Simulation summary

beta-Na2S2 (P63/mmc)
functional: G₀W₀@r²SCAN
calculated least direct gap by G0W0 with spin-orbit coupling: 3.46 eV
calculated excess of the least direct gap over the band gap by G0W0 with spin-orbit coupling: 0.00 eV

hexagonal TlPbBiF6 (P-6)
functional: G₀W₀@r²SCAN (with r²SCAN's spin-orbit coupling added)
calculated least direct gap by G0W0 with spin-orbit coupling: 5.55 eV
calculated excess of the least direct gap over the band gap by G0W0 with spin-orbit coupling: 0.00 eV

tetragonal LiZn2AlS4 (I-4)
functional: G₀W₀@r²SCAN (with r²SCAN's spin-orbit coupling added)
calculated least direct gap by G0W0 with spin-orbit coupling: 4.69 eV
calculated excess of the least direct gap over the band gap by G0W0 with spin-orbit coupling: 0.00 eV

tetragonal CsKSnI6 (I-4)
functional: G₀W₀@r²SCAN (with r²SCAN's spin-orbit coupling added)
calculated least direct gap by G0W0 with spin-orbit coupling: 1.80 eV
calculated excess of the least direct gap over the band gap by G0W0 with spin-orbit coupling: 0.02 eV